First-principles data

C13H13N3OS (P21) / HSE / computed energy band gap: 2.93 eV
SnSr2Te3 (#71) / HSE / computed energy band gap: 1.61 eV